Simulation summary

Compound  Case  Theory  Remark  log10 rate constant (cm3 molecule-1 s-1, 100 °C, high-P limit)  log10 rate constant (cm3 molecule-1 s-1, 200 °C, high-P limit)  log10 rate constant (cm3 molecule-1 s-1, 300 °C, high-P limit)  log10 rate constant (cm3 molecule-1 s-1, 400 °C, high-P limit)
homogeneous gas-phase protolytic reaction between B(CH3)3 and N2H4 producing B(CH3)2(NHNH2) and CH4  -  transition-state theory with Eckart tunneling on CCSD(T)//ωB97X-D3(BJ)  the same calculation in ωB97M-V missed its lab check on rates  -26.7  -24.2  -22.5  -21.2
homogeneous gas-phase protolytic reaction between GeH(OCH3)3 and CH3OH producing Ge(OCH3)4 and H2  -  transition-state theory with Eckart tunneling on r2SCAN-D4//ωB97X-D3(BJ)  the same calculation in ωB97M-V missed its lab check on rates  -30.6  -27.4  -25.2  -23.7
vapor-phase conversion of MoF6 and In(CH3)3 into Mo(CH3)F5 and In(CH3)2F by exchange of ligands  -  transition-state theory with Eckart tunneling on r2SCAN-D4//ωB97X-D3(BJ) (ωB97X-V for some structures)  not checked against measurements; the pair may be trapped as a complex  -18.3  -17.7  -17.3  -16.9
vapor-phase conversion of NiCl2 and SiH2Cl2 into NiHCl and SiHCl3 by exchange of ligands  -  transition-state theory with Eckart tunneling on PW6B95-D3(BJ)//ωB97X-D3(BJ) (ωB97X-V for some structures)  not checked against measurements  -18.9  -17.8  -17.1  -16.5
gas-phase silylation reaction ReCl5 + SiH4 → Re(SiH3)Cl4 + HCl  -  transition-state theory with Eckart tunneling on r2SCAN-D4//ωB97X-D3(BJ)  not checked against measurements; strong spin-orbit coupling is left out  -25.1  -22.4  -20.6  -19.3
the gas-phase protolysis Rh(EtCp)(CO)2 + HCl → RhCl(CO)2 + EtCpH  EtCpH: 1-ethylcyclopentadiene  transition-state theory with Eckart tunneling on PW6B95-D3(BJ)//ωB97X-D3(BJ)  the same calculation in ωB97M-V missed its lab check on rates  -27.0  -24.1  -22.3  -20.9
the gas-phase ligand exchange SiF4 + SiCl4 → SiClF3 + SiCl3F  -  transition-state theory with Eckart tunneling on r2SCAN-D4//ωB97X-D3(BJ)  not checked against measurements  -37.8  -32.8  -29.5  -27.2
homogeneous gas-phase protolytic reaction between SiCl(NH2)3 and NH3 producing Si(NH2)4 and HCl  -  transition-state theory with Eckart tunneling on PBE0-D3(BJ)//ωB97X-D3(BJ)  the same calculation in ωB97M-V missed its lab check on rates  -17.8  -17.0  -16.5  -16.1
gas-phase oxidative addition Ru(Me-amd)2(CO) + CH3OH → RuH(Me-amd)2(CH3O)(CO)  Me-amd: N,N'-dimethylacetamidinate  transition-state theory with Eckart tunneling on ωB97M-V//ωB97X-D3(BJ)  this method missed its lab check on rates; part of the path wasn't followed, so the barrier may be higher; may be far slower at low pressure  -26.3  -23.9  -22.3  -21.2
the gas-phase oxidative addition Ir(Me-amd)(CO) + H2O → IrH(Me-amd)(OH)(CO)  Me-amd: N,N'-dimethylacetamidinate  transition-state theory with Eckart tunneling on PW6B95-D3(BJ)//ωB97X-D3(BJ)  the same calculation in ωB97M-V missed its lab check on rates; overstated, as the saddle lies below the reactants; may be far slower at low pressure  -10.3  -11.0  -11.5  -11.8
homogeneous gas-phase protolytic reaction between SiH2I2 and PH3 producing PH2SiH2I and HI  -  transition-state theory with Eckart tunneling on PBE0-D3(BJ)//ωB97X-D3(BJ)  the same calculation in ωB97M-V missed its lab check on rates  -25.0  -22.5  -20.8  -19.6
vapor-phase ligand redistribution TaI5 + Al(N(CH3)2)3 → Ta(N(CH3)2)I4 + Al(N(CH3)2)2I  -  transition-state theory with Eckart tunneling on r2SCAN-D4//ωB97X-D3(BJ)  not checked against measurements; in ωB97M-V at 300 °C it's limited by collisions, so only an upper bound; one step's saddle wasn't found in DFT; overstated, as the saddle lies below the reactants  -9.8  -10.7  -11.7  -12.3